Crystal  Symmetry  System  Method  Remark  Substitutional energy [eV]
MgRh3In2  P4/mmm  Tl substituting for In, 1 in 8  OFR2  doubtful: it includes the strain energy of another functional's geometry  1.2
tetragonal AlIn3Sb4  I-42m, tetragonal  cadmium substitutional on indium (CdIn) (site 2 of 2), 1/12 substitution  r2SCAN meta-GGA  -  0.7
rhombohedral CuK2Rb3Sb2  R-3m, rhombohedral  radium substitutional on rubidium (RaRb) (next to 3 Cu, 4 K, 4 Rb and 3 Sb), 1/12 substitution  TM  doubtful: it includes the strain energy of another functional's geometry  0.4
hexagonal Mg5Sr  P6/mmm, hexagonal  barium substitutional on strontium (BaSr), 1/12 substitution  HSE06 hybrid DFT  -  -0.1